First-principles data

formula, symmetry, case, method, result, experimental value
marcasite FeTe2, #58, -3% uniaxial strain along [010], DFT (PBE), lowest optical phonon frequency at Γ (imaginary shown as negative) 112.0 cm^-1, -
CaCd2Zn3O6, #156, -, PET-OMat-S (machine-learned potential), lowest optical phonon frequency at Γ (imaginary shown as negative) 17.42 cm^-1, -
PbBi6Se10, #166, -, PET-OMat-S+D3(BJ) (machine-learned potential), lowest optical phonon frequency at Γ (imaginary shown as negative) 14.62 cm^-1, -
beta-GaSe, P63/mmc, at 0.5 GPa, DFT (LDA), lowest optical phonon frequency at Γ (imaginary shown as negative) 21.59 cm^-1, -
WSSe, -, "two-dimensional crystal, -0.8% biaxial strain in its plane", DFT (PBEsol), lowest optical phonon frequency at Γ (imaginary shown as negative) 202.9 cm^-1, -
cubic Li3Bi, -, +2.4% biaxial strain in the (001) plane, CHGNet 0.3.0 (machine-learned potential), lowest optical phonon frequency at Γ (imaginary shown as negative) 58.49 cm^-1, -
Al2PSb, #160, on the lattice of Al2AsSb, PET-OMat-S (machine-learned potential), lowest optical phonon frequency at Γ (imaginary shown as negative) 74.66 cm^-1, -
Ga2AlAs3, #156, +0.8% biaxial strain in the (0001) plane, DFT (PBEsol), lowest optical phonon frequency at Γ (imaginary shown as negative) 54.21 cm^-1, -
Sr2AgO6I, #225, -, DFT (PBEsol), lowest optical phonon frequency at Γ (imaginary shown as negative) -180.3 cm^-1, -
hcp Co, #194, +0.8% biaxial strain in the (0001) plane, DFT (r2SCAN), lowest optical phonon frequency at Γ (imaginary shown as negative) -281.8 cm^-1, -
Cd2PI, #160, -1.5% biaxial strain in the (0001) plane, DFT (PBEsol), lowest optical phonon frequency at Γ (imaginary shown as negative) 33.29 cm^-1, -
Pb2CGe, Cm, -, SevenNet-l3i5 (machine-learned potential), lowest optical phonon frequency at Γ (imaginary shown as negative) 33.06 cm^-1, -
SnSe2, -, "sheet, +1.2% biaxial strain in its plane", SevenNet-0+D3(BJ) (machine-learned potential), lowest optical phonon frequency at Γ (imaginary shown as negative) 109.0 cm^-1, -
BAs, #194, "+1% biaxial strain in the (0001) plane, other dimensions held", r2SCAN+rVV10, lowest optical phonon frequency at Γ (imaginary shown as negative) 27.59 cm^-1, -
InGaSb2, #156, -, DFT (LDA), lowest optical phonon frequency at Γ (imaginary shown as negative) 32.09 cm^-1, -
bixbyite La2O3, -, +0.8% biaxial strain in the (111) plane, DFT (r2SCAN), lowest optical phonon frequency at Γ (imaginary shown as negative) 76.29 cm^-1; average high-frequency dielectric constant 3.983; orientationally averaged refractive index in the long-wavelength limit 1.996; ne − no 0.005, "unstrained La2O3 (P-3m1): electronic permittivity 4 (from refractive index squared), refractive index 2"